{"compound": "orthorhombic Ni2Y3Ge3", "space_group": "Cmcm", "method": "r2SCAN, from the Fermi surface", "mean plasma energy ħω_p [eV]": 2.68}
{"compound": "orthorhombic PtPr", "space_group": "Cmcm", "method": "r2SCAN+rVV10, from the Fermi surface", "mean plasma energy ħω_p [eV]": 5.27}